Calculated properties

r2SCAN+SOC predicts that the (10-10) surface plane of SrAu2AgZn2 in No. 164 (15.4 Å slab) has a theoretical VBM–CBM gap of 0.00 eV. GAM predicts that the Va_Na^{0} defect (4-fold site) in Na2HOBr in No. 11 (30 atoms per supercell) (remark: doubtful: the moment doesn't fit the electron count, so bands are partly filled on this k-mesh) has a net spin magnetization integrated over the cell of 0.667 Bohr magnetons and a largest on-site spin moment of 0.186 Bohr magnetons. HSE12 gives Au substituting for Rh in V7Rh in Im-3m (1 in 4) a density of electronic states g(E) within roughly 0.4 eV on either side of the Fermi level of 0.755 states/eV per atom. r2SCAN+rVV10 gives Ti substituting for Sc (next to 6 C) in ScAl2CNO in R-3m (1 in 6) (remark: doubtful: it includes the strain energy of another functional's geometry) a substitutional energy of 0.66 eV. r2SCAN meta-GGA predicts that the (100) surface plane of Mg3Ir2Cu in No. 65 (8.6 Å slab) has an average nearest-neighbor distance ⟨d_NN⟩ of 2.605 Å, a separation of the film's two opposite outermost atomic planes of 7.647 Å and a minimum distance between any two atoms of 2.531 Å. optB88-vdW gives Hf2VN3 in No. 164 (remark: doubtful: it includes the strain energy of another functional's geometry) an E_form of -1.79 eV/atom. DFT (PBEsol) predicts that the Va_Co^{0} defect in Fe3CoPd4 in No. 12 (32 atoms per supercell) has a density of electronic states g(E) within roughly 0.4 eV on either side of the Fermi level of 0.825 states/eV per atom, a spin polarization near the Fermi level of -57.69 %, a net spin magnetization integrated over the cell of 46.26 Bohr magnetons and a largest on-site spin moment of 3.054 Bohr magnetons. r2SCAN+SOC predicts that CaScPt2Al in No. 119 has an E_form of -1.10 eV/atom. HSE06 hybrid DFT predicts that Cs2NaNbOF5 in No. 107 has a density of electronic states g(E) within roughly 0.4 eV on either side of the Fermi level of 0.279 states/eV per atom. N12 gives Au substituting for Hg (site 3 of 3) in Hg3Zn3SeTe5 in Pm (1 in 6) a theoretical E_LUMO − E_HOMO of 0.000 eV. DFT (PBEsol) predicts that the (100) surface plane of NiSi2P3 in No. 44 (7.0 Å slab) has a specific surface energy of 1.00 J/m^2. r2SCAN meta-GGA predicts that the Pb_In defect in Pt7In in No. 225 (sublattice concentration 1/4) has a density of electronic states g(E) within roughly 0.4 eV on either side of the Fermi level of 0.981 states/eV per atom. HSE06 hybrid DFT gives the (110) surface plane of AgIn4 in No. 139 (4.6 Å slab) a theoretical VBM–CBM gap of 0.00 eV. DFT (PBEsol) gives the (100) surface plane of CaAgAsO4 in No. 82 (13.9 Å slab) an average nearest-neighbor distance ⟨d_NN⟩ of 1.860 Å, a separation of the film's two opposite outermost atomic planes of 13.40 Å and a minimum distance between any two atoms of 1.698 Å. HSE06 hybrid DFT predicts that Tl2MnGeCl6 in No. 148 (remark: not the ground state) has a magnetic moment per atom of 0.50 μB per atom. AM05 gives Ti3Ni2Si4 in C2/m a density of electronic states g(E) within roughly 0.2 eV on either side of the Fermi level of 0.493 states/eV per atom.